Simulation summary

| formula | symmetry | functional | remark | result |
|---|---|---|---|---|
| rhombohedral SrZrN2(10-14) grown on cubic GaAs(110) | - | r2SCAN+rVV10 with HSE06 band edges | - | band offset VBM(SrZrN2) − VBM(GaAs) 0.223 eV; band offset CBM(SrZrN2) − CBM(GaAs) 0.0643 eV |
| fcc Cu(111)/hexagonal ZnS(0001)A [4H polytype] | - | r2SCAN+rVV10 | - | smallest cross-interface atomic separation 2.16 Å; dipole-induced potential shift at the interface -0.401 eV |
| amorphous Mg0.7Sc0.3O1.15/4H-SiC | - | dielectric-dependent PBE0 | a learned potential made the glass | calculated Eg of the dielectric 5.81 eV |
| CuAu-type NbIr(100)/trigonal La2O3(01-11) | - | r2SCAN+rVV10 | this method failed a lab check: work of separation | work per unit area to separate the interface into two free surfaces 1.74 J/m2 |
| B1 MgO(100) grown on layered LiNbO2(0001) | - | r2SCAN+rVV10 with HSE06 band edges | - | band offset VBM(MgO) − VBM(LiNbO2) -3.92 eV; band offset CBM(MgO) − CBM(LiNbO2) 0.410 eV |
| ZnSe–ZnTe0.375S0.625 heterointerface (substrate: ZnSe(001)) | - | HSE06 + spin-orbit coupling | - | band offset CBM(ZnS0.625Te0.375) − CBM(ZnSe) 0.138 eV; band offset VBM(ZnSe) − VBM(ZnS0.625Te0.375) -0.431 eV; calculated band gap of ZnSe 2.32 eV; calculated band gap of ZnTe0.375S0.625 2.03 eV |
| zinc-blende BN(110) grown on orthorhombic YAlO3(100) | - | r2SCAN+rVV10 with HSE06 band edges | - | band offset VBM(BN) − VBM(YAlO3) 2.14 eV; band offset CBM(BN) − CBM(YAlO3) 0.578 eV |
| In(101)/Ga2O3(0001) (corundum type) | - | r2SCAN+rVV10 with HSE06 band edges | - | barrier height ΦBn 1.47 eV |
| cubic InAs(110)/rhombohedral CuAlO2(01-12) | - | r2SCAN+rVV10 | - | work per unit area to separate the interface into two free surfaces 0.794 J/m2; smallest cross-interface atomic separation 2.39 Å; dipole-induced potential shift at the interface 0.258 eV |
| tetragonal V8N(100)/cubic Ge(100) | - | r2SCAN+rVV10 | this method failed a lab check: work of separation | work per unit area to separate the interface into two free surfaces 3.46 J/m2 |
| P63/mmc Mg(0001) on P42/mnm MgF2(101) | - | r2SCAN+rVV10 with HSE06 band edges | this method failed a lab check: a barrier's change between two metals on one substrate | barrier height ΦBn 1.92 eV; barrier height ΦBp 7.71 eV |
| B2 HoHg(110)/trigonal CuScS2(11-20) | - | r2SCAN+rVV10 | - | smallest cross-interface atomic separation 2.64 Å; dipole-induced potential shift at the interface -0.179 eV |
| cubic CsH(111)/orthorhombic Ag3PSe4(010) | - | r2SCAN+rVV10 | - | work per unit area to separate the interface into two free surfaces 0.202 J/m2; smallest cross-interface atomic separation 3.68 Å; dipole-induced potential shift at the interface -2.06 eV |
| monolayer CdCl2 stacked on monolayer GaS | - | r2SCAN+rVV10 with HSE06 band edges | - | band offset CBM(CdCl2) − CBM(GaS) -0.0313 eV |
| CdBe2Te3 | Cmc21 | r2SCAN meta-GGA | - | net spin moment 0.00 Bohr magnetons per atom |
| monoclinic As2Te3(100) grown on orthorhombic perovskite BaTiO3(100) | - | r2SCAN+rVV10 with HSE06 band edges | - | band offset VBM(As2Te3) − VBM(BaTiO3) 2.10 eV; band offset CBM(As2Te3) − CBM(BaTiO3) -0.747 eV |
| P63/mmc MnTe(10-10) on P63mc CdS(10-10) | - | r2SCAN+rVV10 with HSE06 band edges | - | band offset VBM(MnTe) − VBM(CdS) 1.72 eV; band offset CBM(MnTe) − CBM(CdS) 0.595 eV |
| 3C-Ag(111)/pyroxene-type BiGaO3(100) | - | r2SCAN+rVV10 | - | smallest cross-interface atomic separation 2.29 Å; dipole-induced potential shift at the interface 0.671 eV |
| trigonal Ta2C(10-10)/HfO2(010) [Pbca] | - | r2SCAN+rVV10 with HSE06 band edges | this method failed a lab check: a barrier's change between two metals on one substrate | barrier height ΦBn 1.60 eV; barrier height ΦBp 4.40 eV |
| cubic ScAl3(110)/cubic NiAl(110) | - | r2SCAN+rVV10 | - | work per unit area to separate the interface into two free surfaces 3.14 J/m2; smallest cross-interface atomic separation 2.40 Å; contact potential difference -0.775 eV |
| 3C-Ag(100)/tetragonal BaHfN2(001) | - | r2SCAN+rVV10 | - | smallest cross-interface atomic separation 2.48 Å; dipole-induced potential shift at the interface 2.95 eV |
| Ni2Si on ZnS(001) | - | r2SCAN with HSE06 band edges | this method failed a lab check: a barrier's change between two contacts on one III–V crystal; this method failed a lab check: a barrier's change between two nitrides or other such compounds on Si or Ge | barrier height ΦBn 1.30 eV; barrier height ΦBp 2.06 eV |
| monolayer CaI2 stacked on monolayer PtTeSe | - | r2SCAN+rVV10 | - | binding energy between the layers 10.3 meV/Å^2; interlayer spacing 3.64 Å; interface dipole (ID) -0.153 eV |
| P63/mmc Hf(10-10) on Pnma TiSi(210) | - | r2SCAN+rVV10 | - | work per unit area to separate the interface into two free surfaces 3.88 J/m2; smallest cross-interface atomic separation 2.63 Å; contact potential difference -0.490 eV |
| antiferroelectric PbZrO3(100)/cubic ZrOS(110), fit 2 | - | r2SCAN+rVV10 | - | work per unit area to separate the interface into two free surfaces 0.957 J/m2; smallest cross-interface atomic separation 2.06 Å; dipole-induced potential shift at the interface -0.925 eV |
| Si(110) with an IrGe overlayer | - | r2SCAN meta-GGA | - | interfacial energy per unit area (γ_int) -0.0705 J/m2 |
| CdI2 on WSe2 | - | r2SCAN+rVV10 with HSE06 band edges | - | band offset CBM(CdI2) − CBM(WSe2) -0.0392 eV |
| hexagonal Ta4AlC3(0001)/hexagonal WS2(0001), fit 2 | - | r2SCAN+rVV10 | - | smallest cross-interface atomic separation 2.52 Å; dipole-induced potential shift at the interface 0.282 eV |
| MgMo deposited on amorphous SiO2 | - | r2SCAN meta-GGA | a learned potential made the glass | effective gate work function φm,eff 3.41 eV; work function Φ of the detached electrode 3.34 eV; unrelaxed work of separation 1.39 J/m2 |
| amorphous LaN0.39O0.91/4H-SiC | - | dielectric-dependent PBE0 | a learned potential made the glass | calculated Eg of the dielectric 2.80 eV |
| CuZn(110)/K2NiF4-type Sr2TiO4(001) | - | r2SCAN+rVV10 | this method failed a lab check: a work of adhesion's change between two substrates | reversible work per unit area to separate the interface into two free surfaces 0.890 J/m2 |
| Ti3Ni2Zn3 | P4/mmm | r2SCAN meta-GGA | - | density 6.73 g/cm^3; decomposition energy (negative if stable) 102 meV per atom; E_coh 3.73 eV/atom; D(EF) 0.62 per eV per atom |